| Formula | System | Theory | Remark | Desorption energy of the volatile etch product [eV] |
|---|---|---|---|---|
| α-AlF3(01-12) plus one AlF3 unit | reaction Al(HCOO)* + 2 F* → AlF2(HCOO)(g) at the added Al atom (originally bonded to 5 F), in-plane supercell area: 1.92 nm2 | rev-vdW-DF2//r2SCAN+rVV10 | not checked against measurements; a state may be metastable | 2.79 |